Calculated properties

When the reaction O-H* + LaCp3 → O-La(C5H5)2* + CpH (LaCp3 = tris(cyclopentadienyl)lanthanum) at a full inhibitor layer of butanethiol (bound by BuSH + OH* → C4H9S* + H2O; 3.3 per nm²) on amorphous HfO2 with 6.7 OH per nm² (1.19 nm² cell, gas at 10 Pa) is calculated with transition-state theory on HSE06-D3(BJ)//r2SCAN+rVV10 (remark: not checked against measurements; one patch of a glass that a learned potential made; the inhibitors move aside, over an unknown barrier; with estimated vibrations), the lg(r$_{net}$ / s⁻¹) per site, competing pathways excluded, T = 150 °C is -10.2, the lg(r$_{net}$ / s⁻¹) per site, competing pathways excluded, T = 250 °C is -8.6 and the lg(r$_{net}$ / s⁻¹) per site, competing pathways excluded, T = 350 °C is -7.6.